Simulation summary

We ran DFT (PBEsol) on SnSi3Ge4 (I-42m) (+1.2% shear strain between [001] and [110]) and found that its lowest q = 0 optical phonon frequency ν_opt (minus sign if imaginary) is 75.42 cm^-1.
When CrSi2 (P6422) (+1.2% uniaxial strain along [0001]) is calculated with PET-OMat-S+D3(BJ) (machine-learned potential), the lowest q = 0 optical phonon frequency ν_opt (minus sign if imaginary) is 215.8 cm^-1.
When Co₄GeSi₃ (R3) (at 1.5 GPa) is calculated with DFT (PBE), the lowest q = 0 optical phonon frequency ν_opt (minus sign if imaginary) is 176.5 cm^-1.
We ran PET-MAD-S 1.6 (machine-learned potential) on HfSi4C5 (R3m) and found that its lowest q = 0 optical phonon frequency ν_opt (minus sign if imaginary) is 54.43 cm^-1.
When B1 TaC (+3% uniaxial strain along [001]) is calculated with DFT (PBEsol), the lowest q = 0 optical phonon frequency ν_opt (minus sign if imaginary) is 459.7 cm^-1.
We ran Tersoff (force field) on Ge₃Si (R3m) (+2.4% biaxial strain in the (11-20) plane, other dimensions held) and found that its lowest q = 0 optical phonon frequency ν_opt (minus sign if imaginary) is 119.0 cm^-1.
When Cd2SnGeO6 (R3) is calculated with SevenNet-l3i5 (machine-learned potential), the lowest q = 0 optical phonon frequency ν_opt (minus sign if imaginary) is 94.12 cm^-1.
When Tl₂RbBiI₆ (Fm-3m) is calculated with DFT (PBEsol), the lowest q = 0 optical phonon frequency ν_opt (minus sign if imaginary) is -40.13 cm^-1.
When W₂SSeTe₂ (P3m1) is calculated with SevenNet-0+D3(BJ) (machine-learned potential), the lowest q = 0 optical phonon frequency ν_opt (minus sign if imaginary) is 15.21 cm^-1.
When PtNiCu₂Al₄ (Pmmm) is calculated with MACE-MPA-0 (machine-learned potential) (remark: doubtful: it relaxed to a cell whose proportions differ from the given one's by over 8%), the lowest q = 0 optical phonon frequency ν_opt (minus sign if imaginary) is 81.59 cm^-1.
When Ca (P6₃/mmc) is calculated with DFT (PBEsol), the lowest q = 0 optical phonon frequency ν_opt (minus sign if imaginary) is 44.63 cm^-1.
We ran DFT (PBE) on Cd₂BeSSe₂ (I-4m2) and found that its lowest q = 0 optical phonon frequency ν_opt (minus sign if imaginary) is 47.31 cm^-1.